Q: What does r²SCAN+U give for triclinic Mo2V2O11 in P-1?
A: The net magnetization is 0.00 μB/atom.

Q: What does GGA-PBEsol give for tetragonal PaTh3C4 in I4/mmm?
A: The net magnetization is 0.00 μB/atom.

Q: What does r²SCAN+rVV10 give for Sn2SbS2I3 in Cmc21?
A: The net magnetization is 0.00 μB/atom.

Q: What does r²SCAN+U give for orthorhombic Cu2SrO3 in Cmmm?
A: The net magnetization is 0.00 μB/atom.

Task: estimate the r²SCAN result for orthorhombic Al2GaCo in Cmcm.
Answer: net magnetization 0.00 μB/atom

Q: What does r²SCAN give for trigonal Ga4OSe4 in P-3m1?
A: The net magnetization is 0.00 μB/atom.

Q: What does r²SCAN+U give for orthorhombic VCr2RaO6 in Cmc21?
A: The net magnetization is 0.00 μB/atom.

Q: What does r²SCAN+rVV10 give for triclinic AgCuAsP3 in P-1?
A: The net magnetization is 0.00 μB/atom.